Calculated properties

Q: What does r2SCAN+rVV10 give for SiCl4/H/Si0.5Ge0.5(100)-(2×1) with 1 ML H, i.e. one H per surface dimer atom (undissociated, 0.82 molecules/nm²) (remark: one random arrangement of the alloy)?
A: The closest-contact distance between adsorbate Cl and surface H atoms not bonded to each other is 2.96 Å and the largest change in silicon-chlorine bond length on adsorption is 0.005 Å.

Task: estimate the r2SCAN+rVV10 result for Si(100)-(2×1) with one OH and one H on each dimer (OH all on the same side of the row) and adsorbed SiCl4 (undissociated, 0.85 molecules/nm²).
Answer: closest-contact distance between adsorbate Cl and surface H atoms not bonded to each other 2.78 Å and largest change in silicon-chlorine bond length on adsorption 0.010 Å